Simulation summary

With HSE06, we obtain for a complex of a gallium substitutional on indium and the fluorine interstitial (Ga_In–F_i) in bixbyite In2O3 (space group Ia-3, #206) (remark: Ga_In–F_i can rearrange into a lower defect) a transition level ε(0/-) measured from the VBM of 1.19 eV and a transition level ε(0/-) measured down from the CBM of 1.41 eV.
Calculations on a nitrogen substitutional on oxygen (NO) in paralstonite BaCa(CO3)2 (at (x, y, z) = (0.19, 0.51, 0.64), Wyckoff 6g) with HSE06 (remark: further charges may be stable) yield a transition level ε(0/-) measured from the VBM of 2.65 eV and a transition level ε(0/-) measured down from the CBM of 3.45 eV.
With r2SCAN, we obtain for a complex of a phosphorus substitutional on silicon and the hydrogen interstitial (P_Si–H_i) in zircon (ZrSiO4) a transition level ε(2+/0) measured from the VBM of 3.40 eV and a transition level ε(0/2-) measured from the VBM of 5.00 eV.
Calculations on Se on In's site in InAsSe3 (space group C2/m) with r2SCAN+rVV10 with HSE06 band edges yield a transition level ε(0/-) measured from the VBM of 0.35 eV and a transition level ε(0/-) measured down from the CBM of 0.53 eV.
Calculations on an aluminum substitutional on hafnium (AlHf) in perovskite CaHfS3 with r2SCAN with HSE06 band edges (remark: further charges may be stable) yield a transition level ε(3+/-) measured from the VBM of 0.51 eV and a transition level ε(3+/-) measured down from the CBM of 1.83 eV.
With r2SCAN+rVV10 with HSE06 band edges, we obtain for a vacant tellurium site (VTe) in ordered Mg0.5Hg0.5Te (space group I-42d, #122) a transition level ε(2+/0) measured from the VBM of 0.67 eV and a transition level ε(2+/0) measured down from the CBM of 0.96 eV.
Calculations on a chlorine substitutional on sulfur (ClS) in PdGeS3 (space group C2/m, #12) (site multiplicity 4, Wyckoff letter i, coordinates 0.13, 0, 0.97) with r2SCAN+rVV10 with HSE06 band edges yield a transition level ε(+/0) measured from the VBM of 1.77 eV, a transition level ε(+/0) measured down from the CBM of 0.46 eV, a transition level ε(0/-) measured from the VBM of 1.77 eV and a transition level ε(0/-) measured down from the CBM of 0.45 eV.
Calculations on a native sulfur interstitial (S_i) in tetradymite Bi2Te2S with r2SCAN+rVV10 with HSE06 band edges (remark: further charges may be stable) yield a transition level ε(2+/0) measured from the VBM of 0.11 eV and a transition level ε(2+/0) measured down from the CBM of 0.67 eV.
With r2SCAN with HSE06 band edges, we obtain for a phosphorus substitutional on silicon (PSi) in X1-Lu2SiO5 a transition level ε(+/-) measured from the VBM of 4.97 eV and a transition level ε(+/-) measured down from the CBM of 1.38 eV.
With DD-RSH-CAM, we obtain for a vacant oxygen site (VO) in baddeleyite-type TiO2 (space group P2_1/c, #14) (reduced coordinates (0.44, 0.18, 0.65), position 4e) (remark: further charges may be stable) a transition level ε(2+/+) measured from the VBM of 3.43 eV and a transition level ε(2+/+) measured down from the CBM of 1.03 eV.
With HSE06, we obtain for a complex of a carbon substitutional on silicon and a magnesium substitutional on silicon (CSi–MgSi) in β-Si3N4 (remark: the host may rearrange around C_Si–Mg_Si(+1)) a transition level ε(+/0) measured from the VBM of 0.58 eV and a transition level ε(+/0) measured down from the CBM of 5.19 eV.
With HSE06, we obtain for a nitrogen substitutional on oxygen (NO) in Hg6Si2O7 (space group C2/m, #12) (site multiplicity 4, Wyckoff letter i, coordinates 0.19, 0, 0.88) a transition level ε(0/-) measured from the VBM of 0.85 eV and a transition level ε(0/-) measured down from the CBM of 1.51 eV.
With HSE06, we obtain for a vacant gallium site (VGa) in 2H-GaP (remark: further charges may be stable) a transition level ε(+/2-) measured from the VBM of 0.90 eV, a transition level ε(+/2-) measured down from the CBM of 1.27 eV, a transition level ε(2-/3-) measured from the VBM of 1.18 eV and a transition level ε(2-/3-) measured down from the CBM of 0.98 eV.
With r2SCAN with HSE06 band edges, we obtain for a nitrogen substitutional on oxygen (NO) in anticotunnite Li2O a transition level ε(2+/+) measured from the VBM of 0.82 eV, a transition level ε(2+/+) measured down from the CBM of 6.67 eV, a transition level ε(+/0) measured from the VBM of 1.38 eV, a transition level ε(+/0) measured down from the CBM of 6.11 eV, a transition level ε(0/-) measured from the VBM of 2.68 eV and a transition level ε(0/-) measured down from the CBM of 4.81 eV.
Calculations on magnesium on the silver site (MgAg) in AgMgGaSe3 (space group Cm, #8) with HSE06 yield a transition level ε(+/0) measured from the VBM of 1.27 eV and a transition level ε(+/0) measured down from the CBM of 0.03 eV.
With r2SCAN with HSE06 band edges, we obtain for a chlorine substitutional on oxygen (ClO) in Ruddlesden–Popper Ba3Sn2O7 (reduced coordinates (0, 0, 0.31), position 4e) a transition level ε(+/0) measured from the VBM of 3.52 eV and a transition level ε(+/0) measured down from the CBM of 0.02 eV.
With r2SCAN+rVV10 with HSE06 band edges, we obtain for a vacant silicon site (VSi) in Ba13Sn8Si6As22 (space group I-42m, #121) (Wyckoff 4d, x = 0, y = 0.5, z = 0.25) (remark: further charges may be stable) a transition level ε(2+/+) measured from the VBM of 0.39 eV, a transition level ε(2+/+) measured down from the CBM of 0.78 eV, a transition level ε(+/2-) measured from the VBM of 0.72 eV, a transition level ε(+/2-) measured down from the CBM of 0.45 eV, a transition level ε(2-/4-) measured from the VBM of 0.76 eV and a transition level ε(2-/4-) measured down from the CBM of 0.42 eV.
With r2SCAN+rVV10 with HSE06 band edges, we obtain for a vacant hydrogen site (VH) in C6H6AgNO3S (space group P2_1/c, #14) (reduced coordinates (0.13, -0.01, 0.61), position 4e) (remark: further charges may be stable) a transition level ε(0/-) measured from the VBM of 2.39 eV and a transition level ε(0/-) measured down from the CBM of 1.83 eV.
With r2SCAN with HSE06 band edges, we obtain for a vacant carbon site (VC) in 10H-SiC (space group P3m1, #156) (Wyckoff position 1a (0, 0, 0.48)) a transition level ε(2+/+) measured from the VBM of 1.69 eV, a transition level ε(2+/+) measured down from the CBM of 1.21 eV, a transition level ε(+/0) measured down from the CBM of 0.88 eV, a transition level ε(0/-) measured from the VBM of 2.78 eV, a transition level ε(0/-) measured down from the CBM of 0.12 eV and a transition level ε(-/2-) measured from the VBM of 2.87 eV.
Calculations on nitrogen on the tungsten site (NW) in Mg3WN4 (space group Pmn2_1, #31) with r2SCAN with HSE06 band edges yield a transition level ε(3+/2+) measured from the VBM of 0.99 eV, a transition level ε(3+/2+) measured down from the CBM of 3.84 eV, a transition level ε(0/-) measured from the VBM of 2.61 eV and a transition level ε(0/-) measured down from the CBM of 2.21 eV.
With r2SCAN with HSE06 band edges, we obtain for a native oxygen interstitial (O_i) in ordered Ge0.75Si0.25O2 (space group P3_221, #154) a transition level ε(-/2-) measured from the VBM of 4.31 eV and a transition level ε(-/2-) measured down from the CBM of 1.54 eV.
Calculations on a vacant oxygen site (VO) in lithiowodginite (LiTa3O8) (8f site at (0.15, 0.05, 0.06)) with r2SCAN with HSE06 band edges (remark: further charges may be stable) yield a transition level ε(2+/+) measured from the VBM of 3.83 eV, a transition level ε(2+/+) measured down from the CBM of 1.11 eV, a transition level ε(+/0) measured from the VBM of 3.96 eV and a transition level ε(+/0) measured down from the CBM of 0.98 eV.
Calculations on the hydrogen interstitial (H_i) in ordered CdTe0.75S0.25 (space group Pmm2, #25) with HSE06 (remark: further charges may be stable) yield a transition level ε(+/-) measured from the VBM of 1.32 eV and a transition level ε(+/-) measured down from the CBM of 0.03 eV.
Calculations on a vacant sulfur site (VS) in alpha-YSF (space group P4/nmm, #129) with r2SCAN with HSE06 band edges (remark: further charges may be stable) yield a transition level ε(2+/+) measured from the VBM of 2.06 eV and a transition level ε(2+/+) measured down from the CBM of 0.22 eV.
With HSE06, we obtain for a complex of an arsenic substitutional on tellurium and an arsenic substitutional on tellurium (AsTe–AsTe) in zinc blende CdTe (space group F-43m, #216) (remark: a lower state of As_Te–As_Te(-1) may be missing) a transition level ε(-/2-) measured from the VBM of 0.58 eV and a transition level ε(-/2-) measured down from the CBM of 0.93 eV.
With r2SCAN with HSE06 band edges, we obtain for a promethium substitutional on calcium (PmCa) in Ca5Ge3O11 (space group P-1, #2) (site multiplicity 2, Wyckoff letter i, coordinates 0.29, 0.7, 0.0) (remark: further charges may be stable; 4f levels left out) a transition level ε(+/-) measured from the VBM of 4.03 eV and a transition level ε(+/-) measured down from the CBM of 1.16 eV.
With HSE06, we obtain for a fluorine substitutional on oxygen (FO) in Sr6CaHf(BO3)6 (space group R-3, #148) (18f site at (0.01, 0.26, 0.19)) (remark: further charges may be stable) a transition level ε(+/-) measured from the VBM of 4.95 eV and a transition level ε(+/-) measured down from the CBM of 1.51 eV.
Calculations on silver on the mercury site (AgHg) in AgHg2AlS4 (space group I-42m, #121) with HSE06 yield a transition level ε(0/-) measured from the VBM of 0.38 eV and a transition level ε(0/-) measured down from the CBM of 1.19 eV.
Calculations on a lithium substitutional on mercury (LiHg) in ordered Mg0.75Hg0.25O (space group Cmmm, #65) with r2SCAN with HSE06 band edges (remark: further charges may be stable; Its formation energy is below zero at every Fermi level, so either the crystal takes up this defect in bulk, or a competing phase that would limit it isn't listed) yield a transition level ε(0/-) measured from the VBM of 0.64 eV and a transition level ε(0/-) measured down from the CBM of 1.51 eV.
With r2SCAN with HSE06 band edges, we obtain for a nitrogen substitutional on oxygen (NO) in Ca3Ti2O7 (space group Cmc2_1, #36) (on the 8b lattice site at 0.08, 0.04, 0.24) (remark: further charges may be stable) a transition level ε(3+/-) measured from the VBM of 1.88 eV and a transition level ε(3+/-) measured down from the CBM of 2.18 eV.
Calculations on an indium substitutional on cadmium (InCd) in orthorhombic Cu2CdGeS4 with DD-RSH-CAM yield a transition level ε(+/0) measured from the VBM of 2.06 eV, a transition level ε(+/0) measured down from the CBM of 0.17 eV, a transition level ε(0/-) measured from the VBM of 2.10 eV and a transition level ε(0/-) measured down from the CBM of 0.14 eV.
Calculations on a zirconium substitutional on lanthanum (ZrLa) in La3AgO6 (space group P2/m, #10) (2n site at (0.39, 0.5, 0.23)) with DD-RSH-CAM (remark: further charges may be stable) yield a transition level ε(+/0) measured from the VBM of 2.02 eV and a transition level ε(+/0) measured down from the CBM of 1.41 eV.